First-principles data

Formula & Symmetry & Functional & Mean atomic volume [Å3/atom] \\
\hline
Co2PtSe4 & Fd-3m & r²SCAN & 18.1 \\